| Compound | Case | Theory | Remark | Quadrupole coupling C_Q of ¹⁷O [MHz] |
|---|---|---|---|---|
| amorphous InGaZnO4 | O atom (bonded to 1 In and 3 Zn; to 1 In and 2 Zn without the defect; 2.89 Å from the defect) at interstitial H (charge -1; as a hydroxyl; nearest metals Zn at 2.2 Å, Zn at 2.4 Å, In at 2.8 Å, Ga at 2.9 Å and Zn at 3.1 Å) | HSE06 on r²SCAN geometries | such values missed their lab check; a learned potential made the glass; metals trap two of the electrons, and in HSE06 such forms are almost never as stable as charge +1; includes a lasting rearrangement of the glass; the sign means little, as η is near 1 | 2.40 |